{"compound": "tetragonal La2Ni4AuAs3", "space_group": "P-4m2, No. 115", "method": "r2SCAN", "interband ε2 (3 eV)": 9.7, "interband ε2 (5 eV)": 7.9}
{"compound": "orthorhombic ZnMnTiS4", "space_group": "Imma, No. 74", "method": "r2SCAN", "bulk modulus [GPa]": 80}
{"compound": "hexagonal ScMnB4", "space_group": "P6/mmm, No. 191", "method": "r2SCAN", "quadrupole coupling size (Mn) [MHz]": 11.8, "highest NQR line (Mn) [MHz]": 3.55, "field gradient Vzz (B) [×10²¹ V/m²]": 0.75, "field gradient's asymmetry (B)": 0.00, "quadrupole coupling size (B) [MHz]": 0.733, "highest NQR line (B) [MHz]": 0.366}
{"compound": "Sr2MgAg3", "space_group": "Fmmm", "method": "r2SCAN", "daylight through a 10 nm film [%]": 44, "width of hyperbolic range [eV]": 0.00, "mean interband ε2 from 800 to 2500 nm": 18}